* Bi2In4SeS7 in Cm, no. 8: SevenNet-0 (machine-learned potential) (remark: doubtful: the cell and its end members may not have kept one structure) ΔE_mix vs. Imma In2BiS4 and Imma In2BiSe4 -0.219 meV per atom